Simulation summary

RuAl(110) surface carrying 16.0 adsorbed nitrogen atoms per nm², with no adsorbates beforehand, A = 1.00 nm² per surface cell
functional: r2SCAN+rVV10
remark: a rebuilt layer, which a real surface needn't reach; from a provisional projection; r2SCAN+rVV10's magnetism here may be an artefact
mean N-Al ICOHP (added N bonded to 3 Al and 2 Ru, with at least one of those over 0.6 Å above it): -5.37 eV
mean N-Al bond order ICOBI (added N bonded to 3 Al and 2 Ru, with at least one of those over 0.6 Å above it): 0.55
mean N-Ru ICOHP (added N bonded to 3 Al and 2 Ru, with at least one of those over 0.6 Å above it): -2.29 eV
mean N-Ru bond order ICOBI (added N bonded to 3 Al and 2 Ru, with at least one of those over 0.6 Å above it): 0.37

NiAl(110) surface carrying 13.0 adsorbed nitrogen atoms per nm², with no adsorbates beforehand, A = 0.92 nm² per surface cell
functional: r2SCAN+rVV10
remark: a rebuilt layer, which a real surface needn't reach; from a provisional projection
mean N-Al ICOHP (added N bonded to 3 Al): -6.67 eV
mean N-Al bond order ICOBI (added N bonded to 3 Al): 0.80